DFT results

| Crystal | Symmetry | Functional | k_film(193 nm) | Refractive index n of the film at 193 nm |
|---|---|---|---|---|
| trigonal Sc₃Ir₂ | P-3m1, trigonal | r²SCAN, with independent particles | 2.36 | 1.23 |